DFT results

Sr3CaSb2O [Immm] was studied in a symmetry test for piezoelectricity, where its largest shear piezoelectric strain coefficient in any orientation equals 0.0 pC/N.